Computed values

formula  space group  system  functional  remark  result
K₂YO₆Br  Fm-3m, cubic  -  PBEsol  -  longitudinal sound velocity vl (polycrystalline) 7.241 km/s; shear sound speed (polycrystalline) 4.291 km/s; θD from the mean sound velocity 603.2 K
CsNaMg2P2  P4mm  -  LDA  -  calculated band-gap energy 1.1 eV
PtCu₃  C2/m, monoclinic  -  LDA  -  average volume per atom 12 Å^3/atom
BaSrTiSe₄  P2₁/m, monoclinic  -  PBEsol  -  average volume per atom 29 Å^3/atom
Mo₂Ti₃Mn  R-3m, rhombohedral  -  HSE06  -  ΔHf 0.4 eV atom⁻¹
Sc4CSeS2  P2/m  -  PBEsol  -  density of states within about 0.2 eV of the Fermi energy 0.325 states/eV per atom; G_Hill 76.64 GPa; aggregate Young's modulus Y (VRH) 187.1 GPa; Poisson's ratio νH in the Hill approximation 0.221; longitudinal sound velocity vl (polycrystalline) 7.148 km/s; shear sound speed (polycrystalline) 4.280 km/s
Ti₂Li  I4/mmm, tetragonal  -  HSE06  -  calculated band-gap energy 0.0 eV
SrLaAg₂Ga₂  P-3m1, trigonal  -1.2% axial strain in the [11-20] direction  PET-OMAD-S (machine-learned potential)  doubtful: it relaxed to a cell whose proportions differ from the given one's by over 8%  lowest zone-center optical phonon frequency (negative if imaginary) 70.60 1/cm